With SevenNet-l3i5 (machine-learned potential), we obtain for wurtzite beryllium telluride (under biaxial strain of -3.6% in the (0001) plane) a volume per atom of 21.6 A^3/atom.

With DFT (PBEsol), we obtain for ordered Rb0.5Li0.5F (C2/c, monoclinic) (+1% uniaxial deformation along [100]) a conduction-band effective mass of 0.54 m0.